DFT results

## Cu₆Zn₃Sn₃Se₄S₈ in Cm
r²SCAN results
lattice thermal conductivity along the most conductive direction at 300 K (BTE, r2SCAN): 7.68 W/m·K

## Li₅InS₄ in Pmmn
r²SCAN+rVV10 results
lattice thermal conductivity along the most conductive direction at 300 K (BTE, r2SCAN): 3.64 W/m·K